crystal  space group  case  theory  remark  calculated band-gap energy [eV]
Ni2SnO4  Fd-3m  -  HSE06  not the ground state  2.21
Pd<sub>2</sub>In<sub>3</sub>  P-3m1, no. 164  (0001) plane strained biaxially by -2.4%  HSE06  -  0.00
Sn<sub>3</sub>SeS<sub>5</sub>  R3, no. 146  -  HSE06+D3(BJ)  -  1.97
TaWRu<sub>4</sub>  Cmmm, no. 65  -  vdW-DF2  -  0.00